compound, theory, remark, refractive index at 1550 nm
a-Sb9Si29Sn8Te54, r2SCAN with HSE06's shift, a learned potential made the glass, 3.597
a-Ge29Sb17Se30Te24, r2SCAN with HSE06's shift, a learned potential made the glass, 4.149
a-As12Ge8S80, r2SCAN with HSE06's shift, a learned potential made the glass, 2.152
a-Ge12S34Se54, r2SCAN with HSE06's shift, a learned potential made the glass, 2.367
a-As44Ge26Se9Te21, r2SCAN with HSE06's shift, a learned potential made the glass, 4.225
amorphous In5Se55Te40, r2SCAN with HSE06's shift, a learned potential made the glass, 3.831
a-As24Ga14Sb14Se48, r2SCAN with HSE06's shift, a learned potential made the glass, 3.157
a-Sb59Se41, r2SCAN with HSE06's shift, a learned potential made the glass, 4.495